## BaAl<sub>2</sub>Se<sub>4</sub> (I422)
r2SCAN+rVV10 results
enthalpy of formation: -1.51 eV per atom